formula & space group & case & theory & remark & result \\
\hline
HgSb$_{2}$SeSCl$_{2}$ & Cm, no. 8 & (100)-plane biaxial strain: +2% & DFT (r2SCAN) & - & volume per atom 29.6 Å³ per atom \\
WMoRuCo$_{5}$ & C2, no. 5 & -1.6% uniaxial strain parallel to [010] & hybrid DFT (HSE06) & - & density of electronic states g(E) within roughly 0.4 eV on either side of the Fermi level 0.469 states/eV per atom; strain-induced change in total energy 4.222 meV per atom; uniaxial stress (tension positive) -7.343 GPa \\
SnGe & P6$_{3}$mc, no. 186 & - & AM05 & - & volume per atom 28.9 Å³ per atom \\
MgGa$_{2}$SnN$_{4}$ & Pmm2, no. 25 & - & DFT-PBEsol & - & average electron effective mass 0.11 m_0 \\
HgGaTe$_{2}$ & I4/mcm, no. 140 & - & optB86b-vdW & - & density of electronic states g(E) within roughly 0.2 eV on either side of the Fermi level 0.513 states/eV per atom \\
K2TiBr6 & I4/m & - & PET-OMat-S+D3(BJ) (machine-learned potential) & - & elastic stiffness constant C$_{44}$ 6.71 GPa; VRH Poisson's ratio 0.325; isotropic aggregate V$_{P}$ 2.565 km s⁻¹; speed of sound (shear waves, polycrystal) 1.305 km s⁻¹; θ$_{D}$ from elastic constants 139.5 K \\
GeSi$_{5}$ & P3m1, no. 156 & -1.2% uniaxial strain parallel to [11$\bar{2}$0] & GFN1-xTB (tight binding) & - & strain-induced change in total energy 1.256 meV per atom; uniaxial stress (tension positive) -1.503 GPa \\
BaLaPd2P2 & P-3m1 & -2.4% biaxial strain in the (0001) plane & SevenNet-l3i5 (machine-learned potential) & - & strain-induced change in total energy 12.58 meV per atom; average in-plane stress (σ$_{xx}$ + σ$_{yy}$)/2 (tensile > 0) -3.813 GPa \\
Co$_{6}$Al & R$\bar{3}$, no. 148 & - & DFT (r2SCAN) & - & volume per atom 11.3 Å³ per atom \\
Ba$_{6}$Ni$_{5}$O$_{15}$ & R32, no. 155 & - & PBEsol+DMFT & - & largest screened d-shell local moment in the paramagnetic phase 1.925 μB; largest instantaneous d-shell magnetic moment 1.951 μB \\
PdCu$_{2}$Si & Amm2, no. 38 & - & DFT-PBEsol & - & volume per atom 12.6 Å³ per atom \\
Au$_{2}$HgSiSe$_{3}$Te & Cm, no. 8 & - & hybrid DFT (HSE06) & doubtful: it includes the strain energy of another functional's geometry & ΔH$_{f}$ -0.17 eV atom⁻¹ \\
In$_{2}$Ti$_{2}$O$_{7}$ & C2/m, no. 12 & (001)-plane biaxial strain: +2% & DFT-PBEsol & - & strain-induced change in total energy 6.397 meV per atom; average in-plane stress (σ$_{xx}$ + σ$_{yy}$)/2 (tensile > 0) 3.856 GPa \\
MnCr$_{2}$Co$_{5}$ & Cmmm, no. 65 & - & SevenNet-0 (machine-learned potential) & - & ΔH$_{f}$ -0.01 eV atom⁻¹ \\
C$_{12}$H$_{16}$CdN$_{2}$S$_{8}$ & C2/m, no. 12 & (010)-plane biaxial strain: +0.8% & r2SCAN+rVV10 & - & calculated minimum vertical band gap 1.593 eV \\
W$_{2}$Mo$_{2}$CrN$_{5}$ & P3m1, no. 156 & - & DFT (r2SCAN) & - & density of electronic states g(E) within roughly 0.2 eV on either side of the Fermi level 0.650 states/eV per atom \\
Al8Sn & I4/mmm & - & DFT (LDA) & - & ΔH$_{f}$ 0.07 eV atom⁻¹ \\
EuNi4Sb2 & P42/mnm & - & MACE-MPA-0 (machine-learned potential) & without LO-TO splitting & maximum zone-center phonon frequency (no LO-TO splitting) 218 cm⁻¹ \\
HfZr$_{2}$S$_{5}$Te & P1, no. 1 & (001)-plane biaxial strain: +2% & HSE06+D3 & - & first-shell Hf bond distance (max.) 2.556 Å; (001) out-of-plane strain -0.869 % \\
β-cristobalite silica & Fd$\bar{3}$m, no. 227 & +4.5% uniaxial strain parallel to [111] & non-SCC DFTB (tight binding) & - & strain-induced change in total energy 21.37 meV per atom; uniaxial stress (tension positive) 9.541 GPa \\
CH4N2S & P21/c & at 2 GPa & rVV10 & - & average electron effective mass 0.94 m_0 \\
C$_{2}$H$_{8}$N$_{4}$O$_{3}$ & P2$_{1}$/c, no. 14 & - & r2SCAN+D3(BJ) & doubtful & harmonic average of the effective mass of holes over crystal directions 5.061 m_0 \\
Ti$_{3}$HfNb$_{2}$GeSi$_{2}$ & Amm2, no. 38 & - & PET-MAD-S 1.6 (machine-learned potential) & - & modulus of rigidity (Hill average) 83.26 GPa; modulus of elasticity (Hill average) 211.4 GPa; VRH Poisson's ratio 0.269; isotropic aggregate V$_{P}$ 6.078 km s⁻¹; speed of sound (shear waves, polycrystal) 3.414 km s⁻¹; θ$_{D}$ from elastic constants 444.8 K \\
Zr$_{3}$Au & P4/mmm, no. 123 & - & DFT (LDA) & - & density of electronic states g(E) within roughly 0.2 eV on either side of the Fermi level 0.780 states/eV per atom; average band velocity magnitude at E$_{F}$ 2.943 10⁵ m/s \\